Compound & Symmetry & Case & Method & Remark & Result \\
\hline
gas-phase reaction RuOF3 → RuOF2 + F & - & - & a collision-limit estimate on CCSD(T)//PBE0-D3(BJ) with Lindemann falloff & not checked against measurements; a ground state's spin is unsure & log10 of an upper bound on the rate constant in s⁻¹ at 300 °C, in 100 Pa of N2 -9.9 \\
bond cleavage in adsorbed SiHN(C(CH3)(NCH(CH3)2))(CH(CH3)2) yielding the adsorbates SiN(C(CH3)(NCH(CH3)2))(CH(CH3)2) and H on CoSi(100) with mixed Co/Si termination & - & - & harmonic transition-state theory on optB88-vdW//rev-vdW-DF2 & the same calculation in rev-vdW-DF2 missed its lab check on barriers & log10(k1/s⁻¹), forward step, T = 200 °C 9.0; log10(k1/s⁻¹), forward step, T = 300 °C 9.7; log10(k1/s⁻¹), forward step, T = 400 °C 10.3; lg(k_rev/s⁻¹) at 300 °C, site-normalised, unit coverages 11.3 \\
the gas-phase reaction MgF → Mg + F & - & - & ωB97M-V//PBE0-D3(BJ) in PySCF & not checked against measurements & DH_298 (bond dissociation enthalpy) 414.8 kJ/mol \\
a-In–Ga–Zn–O with cation ratio In:Ga:Zn = 1:1:4 & - & O atom (bonded to 4 Zn; 3.32 Å from the defect) at interstitial H (charge -1; as a hydroxyl; nearest metals Zn at 2.5 Å, Zn at 2.5 Å, Zn at 2.5 Å, Zn at 2.6 Å and Zn at 3.1 Å) & HSE06 on r2SCAN geometries & such values missed their lab check; a learned potential made the glass; metals trap two of the electrons, and in HSE06 such forms are almost never as stable as charge +1; the sign means little, as η is near 1 & oxygen-17 quadrupolar coupling C_Q -1.63 MHz \\
gas-phase dissociative ionization e⁻ + Se(iPr)Cl → Se(iPr) + Cl⁺ + 2 e⁻ & - & - & PBE0-D3(BJ)//ωB97X-D3(BJ) & not checked against measurements & thermochemical threshold at 0 K 15.72 eV \\
free pair of neutral silicon and bismuth atoms & - & lowest state found, E_int/Vnn, with Vnn the nuclear repulsion energy & scalar-relativistic r2SCAN & not checked against measurements; lacks spin-orbit coupling, which matters here & screening function Φ(R = 1.6 Å) 0.00102; screening function Φ(R = 1.8 Å) 0.000285; screening function Φ(R = 2 Å) -0.000112; screening function Φ(R = 2.2 Å) -0.000292 \\
MnP-type NiSi & Pnma & (100) top surface, current along [010], single crystal with fully diffuse surfaces & r2SCAN + a Boltzmann size-effect model & not checked against measurements; its bulk resistivity comes from a calculation that missed its lab check & electrical resistivity at T = 295 K for a square cross-section interconnect line with 5 nm width 34.1 micro-ohm cm; electrical resistivity at T = 295 K for a square cross-section interconnect line with 10 nm width 21.8 micro-ohm cm; electrical resistivity at T = 295 K for a square cross-section interconnect line with 20 nm width 15.4 micro-ohm cm \\
hydroxylated monoclinic HfO2(-111) with 2.3×10¹⁴ cm⁻² terminal and 2.3×10¹⁴ cm⁻² bridging OH groups & - & reaction O-Hf(NMe2)3* → O-HfH(NMe2)2* + MeN=CH2 (β-hydride elimination; following O-H* + Hf(NMe2)4 → O-Hf(NMe2)3* + HNMe2; the grafted Hf is bonded to two O of the surface), 1.31 nm² surface cell & transition-state theory on HSE06-D3(BJ)//r2SCAN+rVV10 & not checked against measurements; the products lie above the transition state; the saddle may be that of another motion & log10(k/s⁻¹) at 100 °C -13.5; log10(k/s⁻¹) at 200 °C -8.0; log10(k/s⁻¹) at 300 °C -4.5; log10(k/s⁻¹) at 400 °C -1.9 \\
amorphous In-Zn oxide (In:Zn = 1:3) & - & O atom (bonded to 1 In and 3 Zn; 2.99 Å from the defect) at interstitial H (charge +1; as a hydroxyl; nearest metals Zn at 2.4 Å, Zn at 2.5 Å, Zn at 2.6 Å, In at 2.7 Å and Zn at 2.8 Å) & LAK on r2SCAN geometries & such values missed their lab check; a learned potential made the glass; includes a lasting rearrangement of the glass & oxygen-17 quadrupolar coupling C_Q -3.02 MHz \\
an O vacancy holding one H in amorphous In-Ga-Zn oxide (In:Ga:Zn = 1:2:1) & - & 24 sampled sites that can trap electrons, Fermi level at the conduction band minimum & hybrid DFT (HSE06) & a learned potential made the glass; not checked against measurements & fraction of sites with thermodynamically stable charge state +1 96 %; fraction of sites with thermodynamically stable charge state -1 4 % \\
the gas-phase protolysis MoO2I2 + HCl → MoO2ClI + HI & - & - & PBE0-D3(BJ)//ωB97X-D3(BJ) & the same calculation in ωB97M-V missed its lab check on activation energies & activation enthalpy at 298 K relative to the separated reactants on the singlet surface 47.9 kJ/mol \\
a-InGaZnO4 cooled at a rate of 3 × 10¹² K/s & - & O atom (neighbours Ga at 1.87 Å (which has 5 O), Zn at 1.95 Å (4 O), In at 2.18 Å (6 O); 3.51 Å from the defect) at an O vacancy holding one H (charge -1; as H on metal; the missing O was bonded to 1 In, 1 Ga and 1 Zn; nearest metals In at 1.7 Å, Ga at 1.8 Å, Zn at 2.1 Å, Zn at 2.8 Å and Ga at 3.1 Å) & HSE06 ΔSCF on r2SCAN geometries & not checked against measurements; a learned potential made the glass; metals trap two of the electrons, and in HSE06 such forms are almost never as stable as charge +1; without the cell's charged background, about 0.2 eV higher per unit of positive charge & XPS chemical shift ΔEb of the O 1s level relative to its mean in the defect-free film -0.39 eV \\
titanium disilicide & No. 70 & O_i defect, a < b < c axis setting & RPBE + defect scattering theory & not checked against measurements & direction-averaged residual resistivity per atomic percent in the dilute limit 15.5 μΩ cm per at.% \\
glassy AlN & - & reaction Al-N + H2 → Al-H + H-N of one molecule with one Al-N bond, at one 1.97 Å bond picked as typical, with the attacked Al bonded to 4 N, and the leaving N to 4 Al at angles of 89°, 107° and 112° to the bond, at the transition state & r2SCAN+rVV10 & a learned potential made the glass; other bonds change too; leaves out any barrier to the bond's final parting & partial-Hessian imaginary frequency (remaining host atoms fixed) 168 cm^-1; Al–N distance (attacked atom to leaving atom) 2.02 angstrom; distance from the molecule-derived attacking H to the attacked Al site 2.69 angstrom; r(attacking H···transferred H) 1.06 angstrom; distance between the leaving N and the transferred H 1.17 angstrom \\
non-crystalline Ga2O3 & - & O atom (bonded to 3 Ga; 3.39 Å from the defect) at an O vacancy (charge 0; the missing O was bonded to 3 Ga; nearest metals Ga at 1.2 Å, Ga at 1.9 Å, Ga at 2.5 Å, Ga at 3.3 Å and Ga at 3.4 Å) & LAK on r2SCAN geometries & such values missed their lab check; a learned potential made the glass; includes a lasting rearrangement of the glass & oxygen-17 quadrupolar coupling C_Q -5.46 MHz \\
gas-phase electron-impact dissociative ionization Cu(OH) + e⁻ → Cu⁺ + OH + 2e⁻ & - & - & r2SCAN-D4//ωB97X-D3(BJ) & not checked against measurements & thermochemical threshold at 0 K 11.43 eV \\
clean (110) surface of tungsten & - & reaction Mo(cht)(CO)3 → Mo(cht)(CO)2* + CO* (Mo(cht)(CO)3 = tricarbonyl(cycloheptatriene)molybdenum) at a full inhibitor layer of bis(dimethylamino)dimethylsilane (bound by SiMe2(NMe2)2 → SiC4H12N* + C2H6N*; 1.3 per nm²), 1.48 nm² supercell & rev-vdW-DF2//r2SCAN+rVV10 & not checked against measurements; a spectator ligand has slipped on or left its metal; the inhibitors move aside, over an unknown barrier & ΔE_rxn (separated reactants → adsorbed products) -2.06 eV \\
Al(C2H5)2Cp adsorbed on Al-terminated γ-TiAl(110) & - & - & r2SCAN+rVV10//rev-vdW-DF2 & the same calculation in rev-vdW-DF2 missed its lab check; some starts fell apart, so it may be short-lived; the slab's lower magnetic state isn't used & formation energy (against Al(C2H5)2Cp(g)) -1.31 eV; ΔEf (vs. Al(s), CH4(g), H2(g)) 8.36 eV \\
γ-indium monoselenide & No. 160 & Ru_i defect & DD-RSH-CAM & a lower state may be missing; this method missed its lab check on levels & zero-phonon line energy E_ZPL for capture of an electron by the defect with charge +1 1.00 eV; Franck-Condon shift dFC for capture of an electron by a center of charge +1 0.25 eV; mean phonon energy ħω for electron capture at q = +1 20 meV; lower bound on the Huang–Rhys factor S for electron capture in charge state +1 12.6; classical barrier height Eb for radiationless electron capture at defect charge +1 0.55 eV; vertical emission energy for radiative electron capture by the +1 state 0.75 eV \\
bare TiN(100) surface & - & Mo(C6H6)2 adsorbed, 1.16 nm² supercell & r2SCAN+rVV10 & - & change in the cell's dipole moment on adsorption (positive if its positive end points outward) 0.29 e Å; adsorption-induced change in work function, ΔW -0.47 eV; zero-point vibrational energy correction to E_ads -0.01 eV; ΔS_ads (harmonic, 250 °C, 1 bar) -156 J/(mol K) \\
H/Si0.5Ge0.5(100)-(2×1) at a coverage of one H on each dimer atom & - & etch step (*GeH)(*Si)2SiF + HF(g) → (*Si)2SiF2 + *GeH2 (HF breaking the Si-Ge dimer bond), attack on the 2.46 Å bond of Si, initial distances to F, Si, Si and Ge of 1.62, 2.35, 2.36 and 2.46 Å respectively, 1.22 nm² slab cell & HSE06-D3(BJ)//r2SCAN+rVV10 & not checked against measurements; one random arrangement of the alloy & pre-reaction adsorption energy (negative = favorable) -0.34 eV; product energy minus the sum of the isolated reactant energies -1.33 eV \\
the gas-phase reaction MoO2Br2 + H2 → MoO2HBr + HBr & - & - & transition-state theory on r2SCAN-D4//PBE0-D3(BJ) & not checked against measurements & log10 k_eff (s⁻¹) per molecule at 100 Pa co-reactant pressure and 200 °C -12.0; log10 k_eff (s⁻¹) per molecule at 100 Pa co-reactant pressure and 300 °C -9.1; log10 k_eff (s⁻¹) per molecule at 100 Pa co-reactant pressure and 400 °C -7.2 \\
the gas-phase ion-pair formation e⁻ + AlH → Al⁺ + H⁻ + e⁻ & - & - & B2GP-PLYP-D3(BJ)//ωB97X-D3(BJ) & not checked against measurements & thermochemical threshold at 0 K 8.33 eV \\
dehydrated surface of amorphous SiO2 bearing strained, exposed Si centers and 1.4 free OH groups per square nanometer & - & BCl3 adsorbed, 1.45 nm² supercell & transition-state theory on rev-vdW-DF2//r2SCAN+rVV10 & not checked against measurements; one patch of a glass that a learned potential made; the slab has a lower form & 150 °C rate constant for desorption as the intact molecule, as log10(k/s⁻¹) 12.7 \\